{"formula": "MgIn6Sn2", "sg": "P-3m1", "case": "(0001) surface, 9.9 Å film", "xc": "DFT (LDA)", "electron work function [eV]": 3.9}
{"formula": "tetragonal In8Sr(1 0 0) surface", "sg": "I4/mmm, No. 139", "case": "film thickness 9.8 Å", "xc": "r2SCAN+D4", "remark": "doubtful: the cells may differ in a second way, such as a distortion that only some of them made, so their differences needn't come from the stated change", "electron work function [eV]": 3.9}
{"formula": "monoclinic GaLa3O(1 1 0) surface", "sg": "C2/m, No. 12", "case": "film thickness 12.4 Å", "xc": "hybrid DFT (HSE06)", "electron work function [eV]": 2.3}
{"formula": "tetragonal AgSr8(1 0 0) surface", "sg": "I4/mmm, No. 139", "case": "film thickness 20.5 Å", "xc": "r2SCAN+SOC", "electron work function [eV]": 2.6}
{"formula": "SrAuCuSi2", "sg": "I-4m2", "case": "(100) surface, 6.4 Å film", "xc": "vdW-DF3-opt2", "electron work function [eV]": 4.1}
{"formula": "trigonal Cu2AgRu(11-20) surface", "sg": "P3m1, No. 156", "case": "film thickness 6.6 Å", "xc": "BEEF-vdW", "electron work function [eV]": 4.6}
{"formula": "cubic FeTa(1 1 0) surface", "sg": "Pm-3m, No. 221", "case": "film thickness 4.3 Å", "xc": "DFT (LDA)", "remark": "doubtful", "electron work function [eV]": 4.7}
{"formula": "orthorhombic PdK2Te2(1 0 0) surface", "sg": "Immm, No. 71", "case": "film thickness 6.0 Å", "xc": "TASK", "electron work function [eV]": 3.2}
{"formula": "tetragonal Al2YLa(1 1 0) surface", "sg": "P4/mmm, No. 123", "case": "film thickness 10.3 Å", "xc": "vdW-DF3-opt1", "electron work function [eV]": 3.2}
{"formula": "Zr4ZnInC2", "sg": "P-6m2", "case": "(11-20) surface, 6.6 Å film", "xc": "DFT (r2SCAN)", "electron work function [eV]": 3.1}
{"formula": "La4Y4Sc", "sg": "I4/mmm", "case": "(001) surface, 5.1 Å film", "xc": "hybrid DFT (HSE06)", "electron work function [eV]": 2.6}
{"formula": "VNb2C2", "case": "thin (001)-oriented layer, ~11 Å thick, indexed on the ordered crystal's axes, outermost V replaced by Ta", "xc": "DFT (r2SCAN)", "electron work function [eV]": 3.1}
{"formula": "tetragonal RhCr8(1 0 1) surface", "sg": "I4/mmm, No. 139", "case": "film thickness 8.1 Å", "xc": "OFR2", "electron work function [eV]": 4.0}
{"formula": "tetragonal NiZnLaGe2(1 0 0) surface", "sg": "I-4m2, No. 119", "case": "film thickness 4.1 Å", "xc": "DFT (r2SCAN)", "electron work function [eV]": 3.9}
{"formula": "GaZr2C MAX phase(10-10) surface", "case": "film thickness 14.3 Å", "xc": "DFT (r2SCAN)", "electron work function [eV]": 3.7}
{"formula": "orthorhombic Ti2Hf3C2N3(0 1 0) surface", "sg": "Imm2, No. 44", "case": "film thickness 4.5 Å", "xc": "DFT (PBEsol)", "electron work function [eV]": 2.6}
{"formula": "tetragonal Ti2Si(1 0 0) surface", "sg": "I4/mcm, No. 140", "case": "film thickness 6.1 Å", "xc": "hybrid DFT (HSE06)", "electron work function [eV]": 2.8}
{"formula": "trigonal Ta2CSeTe", "sg": "P3m1, No. 156", "case": "freestanding sheet, 1 layer thick", "xc": "r2SCAN+D3(BJ)", "remark": "doubtful", "electron work function [eV]": 5.1}
{"formula": "orthorhombic RhV(1 0 0) surface", "sg": "Cmmm, No. 65", "case": "film thickness 17.3 Å", "xc": "DFT (PBEsol)", "electron work function [eV]": 4.6}
{"formula": "rhombohedral Sn4AuNi2(10-11) surface", "sg": "R-3m, No. 166", "case": "film thickness 7.2 Å", "xc": "SG4", "electron work function [eV]": 4.2}
{"formula": "L10 NiFe(1 1 0) surface", "case": "film thickness 10.5 Å", "xc": "DFT (r2SCAN)", "electron work function [eV]": 4.6}
{"formula": "SrIr2Si2", "sg": "P4/nmm", "case": "(100) surface, 8.3 Å film", "xc": "DFT (PBEsol)", "electron work function [eV]": 3.8}
{"formula": "ZnCo2Hf2", "case": "thin (010)-oriented layer, ~10 Å thick, indexed on the ordered crystal's axes, outermost Co replaced by Ni", "xc": "hybrid DFT (HSE06)", "electron work function [eV]": 3.8}
{"formula": "ScAs", "case": "thin (001)-oriented layer, ~14 Å thick", "xc": "DFT (LDA)", "electron work function [eV]": 4.6}
{"formula": "trigonal Hf6CN2(11-20) surface", "sg": "P-31m, No. 162", "case": "film thickness 5.6 Å", "xc": "HISS", "electron work function [eV]": 3.4}
{"formula": "orthorhombic PtMo2Nb(1 1 0) surface", "sg": "Ama2, No. 40", "case": "film thickness 10.2 Å", "xc": "DFT (r2SCAN)", "electron work function [eV]": 4.3}
{"formula": "VCr2Mn", "sg": "F-43m", "case": "(110) surface, 4.0 Å film", "xc": "DFT (PBEsol)", "remark": "doubtful", "electron work function [eV]": 4.7}
{"formula": "orthorhombic VTiGe(1 0 0) surface", "sg": "Pnma, No. 62", "case": "film thickness 13.2 Å", "xc": "DFT (r2SCAN)", "remark": "doubtful: the cells may be in different spin or electronic states, so their differences needn't come from the stated change", "electron work function [eV]": 3.2}
{"formula": "orthorhombic AgAu2(1 0 0) surface", "sg": "Pnma, No. 62", "case": "film thickness 11.6 Å", "xc": "WC", "remark": "doubtful: the k-mesh, or the interpolation on it, may be too coarse", "electron work function [eV]": 4.7}
{"formula": "tetragonal Sn2Pd4La(1 0 1) surface", "sg": "I4/mcm, No. 140", "case": "film thickness 11.7 Å", "xc": "hybrid DFT (HSE06)", "electron work function [eV]": 4.0}
{"formula": "PdIn", "case": "(001) film, about 10 Å thick, with Al for the outermost In", "xc": "DFT (r2SCAN)", "electron work function [eV]": 4.5}
{"formula": "orthorhombic VTiZr3N5(0 1 0) surface", "sg": "Imm2, No. 44", "case": "film thickness 6.7 Å", "xc": "DFT (PBEsol)", "remark": "not the ground state", "electron work function [eV]": 2.7}